First-principles data

rhombohedral CrFe2ZnO6 [R3, no. 146] / r2SCAN / density of states within about 0.2 eV of the Fermi energy: 0.277 states/eV per atom / spin polarization around the Fermi energy: 83.37 % / highest spin magnetic moment among all atomic sites: 3.873 μB